Calculations on Si on In's site next to Zn on In's site in bixbyite In2O3 (Ia-3) (charge +1, spin 1/2, on the In site with 6 O at a mean 2.19 Å and the In site with 6 O at a mean 2.19 Å, about C1 symmetry, nucleus: In with 6 O at 2.10 to 2.29 Å, 2.2 Å from the atom with the most spin) with PBEsol on HSE06 geometries (remark: a lower, rearranged state exists) yield an indium-115 quadrupole coupling constant eQV_zz/h of 125 MHz and a site spin magnetisation (Voronoi-cell integration) of -0.002 electrons.